Simulation summary

Calculations on rock-salt gallium nitride (#225) with r2SCAN meta-GGA yield a relative energy of the zinc-blende form of -468 meV per atom.